Calculated properties

HSE06+D3(BJ) run on Hf2TaS4Se2 in P-3m1, sulfur-site bismuth (BiS) (site 2 of 2), site fraction 1/16 finished: density of states within about 0.4 eV of the Fermi energy = 0.235 states/eV per atom
DFT (PBEsol) run on AuCu4In in F-43m, indium-site germanium (GeIn), site fraction 1/4 finished: density of states within about 0.4 eV of the Fermi energy = 0.359 states/eV per atom
r²SCAN+SOC run on Ti5Nb2Au in I4/mmm, neutral titanium-site vacancy (VTi) (next to 8 Ti), 32 atoms per supercell finished: density of states within about 0.4 eV of the Fermi energy = 1.339 states/eV per atom
r2SCAN meta-GGA run on CuPtF6 in R-3, platinum-site rhodium (RhPt), site fraction 1/4 finished: density of states within about 0.4 eV of the Fermi energy = 0.350 states/eV per atom, spin polarisation of the electronic states near the Fermi level = -71.84 %, M_tot per cell = 5 Bohr magnetons, maximum local spin moment = 0.858 Bohr magnetons
HSE12s run on Rh3CuGa4 in C2/m, rhodium-site manganese (MnRh) (12-fold site), site fraction 1/12 finished: density of states within about 0.4 eV of the Fermi energy = 0.246 states/eV per atom, spin polarisation of the electronic states near the Fermi level = -0.16 %, M_tot per cell = 3.852 Bohr magnetons, maximum local spin moment = 4.302 Bohr magnetons
r2SCAN meta-GGA run on CoPd4Ni4 in I4/mmm finished: density of states within about 0.4 eV of the Fermi energy = 0.875 states/eV per atom, spin polarisation of the electronic states near the Fermi level = -68.20 %, maximum local spin moment = 2.238 Bohr magnetons
HSEsol run on HfTa5W6 in C2/m finished: density of states within about 0.4 eV of the Fermi energy = 0.742 states/eV per atom
r²SCAN+SOC run on TiNb4WC4 in P-1, titanium-site hafnium (HfTi), site fraction 1/4 finished: density of states within about 0.4 eV of the Fermi energy = 0.390 states/eV per atom
DFT (PBEsol) run on Ta2Mo3CrC6 in P3m1 finished: density of states within about 0.4 eV of the Fermi energy = 0.439 states/eV per atom
BEEF-vdW run on ordered Hf0.5Zr1.5AlC in P3m1, carbon-site germanium (GeC) (next to 6 Zr), site fraction 1/8 finished: density of states within about 0.4 eV of the Fermi energy = 0.414 states/eV per atom
DFT (PBEsol) run on Ba2GaTe4 in P2_1/m, neutral hydrogen interstitial defect (H_{i}), 28 atoms per supercell (remark: doubtful) finished: density of states within about 0.4 eV of the Fermi energy = 0.161 states/eV per atom
optB88-vdW run on Pd5Se2 in C2/c finished: density of states within about 0.4 eV of the Fermi energy = 0.669 states/eV per atom
r2SCAN meta-GGA run on Ni3PdAu2Zn2 in Fmmm finished: density of states within about 0.4 eV of the Fermi energy = 0.715 states/eV per atom, spin polarisation of the electronic states near the Fermi level = -58.20 %, arithmetic mean of the Voigt and Reuss shear moduli = 60.43 GPa, Young's modulus E in the Hill approximation = 162.3 GPa, maximum local spin moment = 0.483 Bohr magnetons, Poisson's ratio (Hill) = 0.343
DFT-LDA run on Y6As2PS3 in P-1, neutral yttrium-site vacancy (VY) (next to 3 As and 3 S), 36 atoms per supercell finished: density of states within about 0.4 eV of the Fermi energy = 0.268 states/eV per atom
r²SCAN+rVV10+SOC run on HfTi2C2N in P3m1, neutral C vacancy (next to 6 Ti), 54-atom cell finished: density of states within about 0.4 eV of the Fermi energy = 0.234 states/eV per atom
HSE06 hybrid DFT run on alpha-molybdenum diboride in P6/mmm, molybdenum-site gallium (GaMo), site fraction 1/8 finished: density of states within about 0.4 eV of the Fermi energy = 0.349 states/eV per atom
HSE06 hybrid DFT run on MgIn7 in Fm-3m, neutral indium-site vacancy (VIn) (next to 10 In and 2 Mg), 32 atoms per supercell (remark: doubtful) finished: density of states within about 0.4 eV of the Fermi energy = 0.448 states/eV per atom
DFT (PBEsol) run on Ti4GaGeN2 in P-6m2, Sn substituting for Ga, 1 in 4 finished: density of states within about 0.4 eV of the Fermi energy = 0.496 states/eV per atom
DFT (PBEsol) run on CaLaFe2O6 in R32, neutral iron-site vacancy (VFe), 40 atoms per supercell (remark: doubtful) finished: density of states within about 0.4 eV of the Fermi energy = 0.322 states/eV per atom, spin polarisation of the electronic states near the Fermi level = -51.56 %
r2SCAN meta-GGA run on Mg2PdGa8 in P4/mmm, neutral gallium self-interstitial (Ga_{i}), 33 atoms per supercell finished: density of states within about 0.4 eV of the Fermi energy = 0.335 states/eV per atom
HSE06 hybrid DFT run on Pt2SnSb3 in Pm, neutral antimony-site vacancy (VSb) (site 3 of 3), 24 atoms per supercell finished: density of states within about 0.4 eV of the Fermi energy = 0.314 states/eV per atom
HSE06 hybrid DFT run on Nb3S in Pm-3n finished: density of states within about 0.4 eV of the Fermi energy = 0.440 states/eV per atom
DFT (PBEsol) run on ordered Sn0.4Ge0.6 in Cm, tin-site lead (PbSn) (next to 3 Ge and 1 Sn), site fraction 1/12 finished: density of states within about 0.4 eV of the Fermi energy = 0.111 states/eV per atom
DFT-LDA run on La2AgSi in P2_1/m, neutral silver-site vacancy (VAg), 32 atoms per supercell finished: density of states within about 0.4 eV of the Fermi energy = 1.008 states/eV per atom
optB88-vdW run on A15 V3Sn in Pm-3n finished: density of states within about 0.4 eV of the Fermi energy = 1.426 states/eV per atom
v2-sregTM run on VMoIr6 in P-6m2, neutral Mo-on-Ir antisite (site 2 of 2), 24-atom cell finished: density of states within about 0.4 eV of the Fermi energy = 0.583 states/eV per atom
HSE06 hybrid DFT run on ScTiAl6 in P4/mmm finished: density of states within about 0.4 eV of the Fermi energy = 0.346 states/eV per atom
vdW-DF-cx run on Ni4AuS8 in F-43m, gold-site iron (FeAu), site fraction 1/4 finished: density of states within about 0.4 eV of the Fermi energy = 0.543 states/eV per atom
DFT-LDA run on InGa4P2Sb3 in Cm finished: density of states within about 0.4 eV of the Fermi energy = 0.064 states/eV per atom
HSE06 hybrid DFT run on ScPt2Si2 in P4/nmm, Sb substituting for Si (4-fold site), 1 in 16 finished: density of states within about 0.4 eV of the Fermi energy = 0.307 states/eV per atom
HSE06 hybrid DFT run on UCrC2 in Pnma finished: density of states within about 0.4 eV of the Fermi energy = 0.469 states/eV per atom
GFN1-xTB (tight binding) run on Ge13C in I-4m2, Ga substituting for Ge (site 4 of 7), 1 in 26 finished: density of states within about 0.4 eV of the Fermi energy = 0.152 states/eV per atom